DFT results

We ran r2SCAN meta-GGA on P replacing Si (PSi) in low quartz (SiO2) (charge +1, atom: O with 1 P at 1.53 Å and 1 Si at 1.67 Å, 1.5 Å from the defect) and found that its ground-state Bader charge of O is -1.57 e and its O Bader charge variation ΔQ with respect to the perfect lattice is 0.05 e.